| crystal | symmetry | functional | remark | result |
|---|---|---|---|---|
| InGeTe₃ | P3̄1m | DFT-r2SCAN | - | r2SCAN electronic dielectric constant 11.80 |
| Sc₄Ga₄O₁₁ | P1 | derived from AMSET without the carriers' screening of phonons (r²SCAN's bands fitted to HSE06's, with spin-orbit coupling), and from the phonons' Boltzmann equation (r²SCAN) | - | figure of merit zT at 900 K and optimal electron doping, with κl scaled from its 300 K value 0.1496 |
| ZnInGeAs₃ | I4̄2d | DFT-r2SCAN | - | formation energy per atom -0.26 eV/atom |
| γ-erbium pyrosilicate | - | DFT-HSE06 | 4f levels left out | calculated Eg 6.76 eV |
| double perovskite LiBa₂ReO₆ | - | DFT-r2SCAN | - | total magnetic moment per atom 0.00 Bohr magnetons per atom |
| Cd2Si2As3P | C2 | Boltzmann equation in r²SCAN | - | coherence fraction κC/(κP + κC) at room temperature from r2SCAN BTE calculations 0.71 %; κL,max/κL,min at room temperature (r2SCAN, BTE) 1.20; smallest principal value of the lattice thermal conductivity tensor at room temperature from the Boltzmann transport equation with r²SCAN 7.73 W/mK; r2SCAN BTE mode-averaged phonon linewidth normalized by frequency at room temperature 0.97 %; κl,avg at room temperature (r²SCAN) 8.45 W/mK |
| lithium borocarbide | P6₃/mmc | r²SCAN+rVV10 | - | G 142 GPa; Young modulus 328 GPa |
| Zr3N | R-3c | DFT-r2SCAN | - | ρph(300 K) along the best-conducting direction (r2SCAN, SOC-corrected where applicable) 48.04 μΩ cm |